Calculations on a (100) slab of BaHgAsF (P4/nmm, #129) (8.9 Å film) with WC (remark: doubtful: it includes the strain energy of another functional's geometry) yield a surface energy γ of 0.50 J/m².
With PET-OMat-S (machine-learned potential), we obtain for HfCoSi2 (Cmcm) (remark: without LO-TO splitting) a highest-frequency Γ mode without LO–TO splitting of 511 cm⁻¹.